Simulation summary

r2SCAN+rVV10 run on bare Ru(0001), reaction Ru(C6H6)(chd) → C12H13Ru* + H* (by C-H scission; Ru(C6H6)(chd) = (benzene)(1,3-cyclohexadiene)ruthenium) at a full inhibitor layer of bis(dimethylamino)dimethylsilane (bound by SiMe2(NMe2)2 → SiC6H17N2* + ½ H2; 1.9 per nm²), less one molecule per cell,, 1.57 nm² cell finished: Bader charge of the reacting Ru atom at the transition state = 0.07 e, Bader charge of the reacting C atom at the transition state = -0.28 e, Bader charge of the reacting H atom at the transition state = -0.05 e